First-principles data

## O-site N dopant in amorphous InGaZnO (In/Ga/Zn = 1/3/2), at an O site originally bonded to Ga at 1.87 Å, In at 2.07 Å, In at 2.07 Å
DD-PBE0 results
remark: a learned potential made the glass; not checked against measurements, and a related check on crystals missed; a single hole may be bound too weakly; one site in one model
(+1/0) defect level below the bottom of the conduction band: 2.52 eV
(0/−1) defect level below the bottom of the conduction band: 1.03 eV
(+1/0) defect level above the top of the valence band: 1.46 eV
(0/−1) defect level above the top of the valence band: 2.95 eV

## hydroxylated anatase TiO2(001), with 4.7 terminal OH per nm², after adsorbing 3.1 HCl per nm², 1.28 nm² cell
r2SCAN+rVV10 results
slab VBM vs. vacuum: -7.60 eV
absolute conduction band edge energy of the slab (vacuum scale): -5.32 eV

## OH-terminated amorphous SiO2 (4.1 OH nm⁻²), (2,4-dimethylpentadienyl)(ethylcyclopentadienyl)ruthenium adsorbed on a full inhibitor layer of trimethoxy(propyl)silane (bound by Si(nPr)(OMe)3 + H* → SiC5H13O2* + CH4O; 2.8 per nm²), 1.45 nm² cell
ωB97M-V//r2SCAN+rVV10 results
remark: not checked against measurements; one patch of a glass that a learned potential made; the slab has a lower form
adsorption energy for molecular (undissociated) adsorption, negative if favorable: -0.75 eV

## HfZrO4 [Pc], La on Zr's site, polar orthorhombic phase, Hf and Zr in alternate (001) planes, charge +2, spin 3/2, about C1 symmetry, nucleus: O with 2 Zr at 2.16 to 2.20 Å, 1 Hf at 2.25 Å and 1 O at 2.30 Å, with the most spin
r2SCAN on HSE06 geometries results
remark: a lower, rearranged state exists; the ground state is unsure; the defect's images may have set the spin's place; in a test radical the isotropic part was over 25% off the all-electron value
isotropic part of the ¹⁷O hyperfine tensor: -27.8 MHz
oxygen-17 anisotropic hyperfine constant b, defined by A∥ = a + 2b: -28.5 MHz

## CF2 over Ru(0001) partly covered by a (2×2) O adlayer of one-quarter monolayer in hcp threefold hollows, coverage 0.99 per nm², reacted: split into CF (on Ru) and F (on Ru), 1 C-F bond opened
vdW-DF2 results
remark: not checked against measurements; other products may be lower
reactive adsorption energy from the gas (negative if exothermic): -2.78 eV

## a-In-Zn-O (cation ratio In:Zn = 1:2), Zn atom (bonded to 4 O; 3.77 Å from the defect) at interstitial H (charge +1; as a hydroxyl; nearest metals Zn at 2.5 Å, In at 2.5 Å, In at 2.7 Å, In at 2.7 Å and In at 2.8 Å)
HSE06 on r2SCAN geometries results
remark: such values missed their lab check; a learned potential made the glass
zinc-67 quadrupolar coupling C_Q: -20.3 MHz

## otherwise hydrogen-terminated Si(110) surface, band of the Si-H stretch of SiH bonded to three Si (2 modes per cell) at the reacting site after the step SbH3(g) → SbH2* + H* (at two bonded surface atoms (bare Si and bare Si)), 1.3 nm² cell
GGA-PBEsol results
remark: not checked against measurements; the product may have lower forms; rough, from few k-points
per-cell infrared absorption intensity summed over x and y in the surface plane: 170 km/mol

## the first transition state in the aqueous cleavage of the Ge-O bond of GeCl2(OH)-OGeH3 (a cluster model of GeO2) by HF2⁻, 3 further explicit waters, etchant at 1 mol/L, associative path; at this point: Ge-F forms
ωB97M-V/SMD//B3LYP-D4 results
Ge(central)–O(leaving) Wiberg index: 0.80
IAO charge on the central Ge atom: 1.43 e
partial charge on the leaving oxygen from intrinsic atomic orbital analysis: -0.91 e
Ge-F WBO (bond being formed): 0.09